Calculations on CaLa2Se4 (space group P2/m) with r2SCAN+rVV10 yield an average Bader volume of Ca of 14.4 Å³, an average Bader volume of La of 22.0 Å³ and an average Bader volume of Se of 39.9 Å³.
With r²SCAN, we obtain for HfCr6Ge6 (space group Amm2) a N(E_F) with SOC of 0.49 per eV per atom.
With r²SCAN, we obtain for ZrCu2Zn3 (space group P6/mmm) a per-atom electron population of the occupied Zr(4d) states of 3.5, an occupied Zr 4d band center relative to the Fermi level of -2.00 eV, a per-atom electron population of the occupied Cu(3d) states of 9.7, an occupied Cu 3d band center relative to the Fermi level of -3.59 eV, a per-atom electron population of the occupied Zn(3d) states of 10 and an occupied Zn 3d band center relative to the Fermi level of -7.64 eV.
Calculations on Sc4InSe6 (space group Cmcm) with r²SCAN yield an average Bader volume of Sc of 11.2 Å³, an average Bader volume of In of 24.8 Å³ and an average Bader volume of Se of 31.4 Å³.
Calculations on Cs2NiICl6 (space group I4/mmm) with r2SCAN+U+rVV10 yield a magnetization M of 0.0 Bohr magnetons per atom.
With r2SCAN+U, we obtain for MnRhSnO6 (space group P4_2nm) a modulus of elasticity in shear of 97.4 GPa, an E-modulus of 256 GPa, a ν of 0.31, a crystallographic density D_x of 6.47 g cm⁻³, a bulk modulus −V(∂P/∂V) of 228 GPa and an A^U of 2.1.
With HSE, we obtain for K3MnZr2Te6 (space group C2/m) a calculated smallest valence-to-conduction band separation at the same k-point of 0.72 eV and a calculated energy gap including spin-orbit interaction of 0.67 eV.
With HSE, we obtain for CuMg(SeO4)2 (space group P21/c) a magnitude of the largest Cu magnetic moment within atomic spheres of 0.78 μB.
Calculations on Sb2P4O13 (space group C2/c) with r2SCAN+rVV10 yield a per-atom electron population of the occupied O(2p) states of 5.0 and an oxygen 2p band centre (filled states only, valence band top at zero) of -3.43 eV.
Calculations on U3Co2Ge7 (space group Cmmm) with r²SCAN yield an average Bader charge of U of 1.45 e, an average Bader charge of Co of -0.48 e and an average Bader charge of Ge of -0.48 e.
With r²SCAN, we obtain for FeSc4Cl5 (space group P4_2/nnm) an average Bader volume of Fe of 25.3 Å³, an average Bader volume of Sc of 11.5 Å³ and an average Bader volume of Cl of 28.7 Å³.
With r2SCAN+rVV10, we obtain for Rb2TcI6 (space group Fm-3m) an electron band mass of 1.20 m_e.
Calculations on Ba2RhSn2 (space group C2/m) with r²SCAN yield an interband part of Im ε(ω) at a photon energy of 3 eV of 9.0 and an interband part of Im ε(ω) at a photon energy of 5 eV of 5.8.
With HSE, we obtain for K6I5Br (space group C2/m) a calculated E_gap of 5.0 eV.
With r²SCAN, we obtain for Pd2ZnSi2 (space group C2/m) a Drude plasma frequency of 5.54 eV, an RMS Fermi velocity of 8.08 ×10⁵ m/s, a ρ·λ of 13.3 ×10⁻¹⁶ Ω m², a ħω_p,min of 4.92 eV, a largest intraband plasma frequency of 6.53 eV and a ρλ along the most favorable axis of 9.46 ×10⁻¹⁶ Ω m².
Calculations on K2Ta3WO12 (space group R-3m) with r²SCAN yield a spin contribution to the total magnetic moment with SOC of 1.00 μB per formula unit.
Calculations on hexagonal perovskite RbMgH3 (space group P63/mmc) with r²SCAN yield an electron band mass of 0.41 m_e.
With r²SCAN, we obtain for BaPt5Sn2 (space group Immm) a reflectance at 450 nm of 53 %, a reflectance at 550 nm of 62 %, a reflectance at 633 nm of 61 % and a reflectance at 650 nm of 61 %.
With r²SCAN, we obtain for Ni2PtGe (space group I4/mcm) a density of states at the Fermi energy of 0.36 per eV per atom.
With r2SCAN+rVV10, we obtain for Y4GeTe2Se (space group P2/m) a modulus of elasticity in shear of 44.4 GPa, an E-modulus of 110 GPa, a ν of 0.24, a crystallographic density D_x of 5.91 g cm⁻³, a bulk modulus −V(∂P/∂V) of 71.0 GPa and an A^U of 1.1.
With r2SCAN+rVV10, we obtain for C14H24Cl2N4O10 (space group P-1) a m_e* (2° from [100]) of 4.7 m_e and an electron effective mass m_e* (10° off the b-axis) of 49 m_e.
With r2SCAN+rVV10, we obtain for AuSe3 (space group Pnma) an average interband ε₂ between 800 and 2500 nm of 8.0.
Calculations on Ca2MgIr2Al (space group Ibam) with r²SCAN yield a Ca 3d projected DOS at the Fermi level (states/eV per Ca atom) of 0.21, an Ir 5d projected DOS at the Fermi level (states/eV per Ir atom) of 0.17 and an Al 3p projected DOS at the Fermi level (states/eV per Al atom) of 0.12.
Calculations on Pd9CuAg2 (space group P4/mmm) with r²SCAN yield an atomic volume of 15 A^3/atom.